First-principles data

r2SCAN+rVV10 predicts that HoKS2 in I4/mcm (remark: 4f moments left out) has a net moment of 0.0 μB per atom.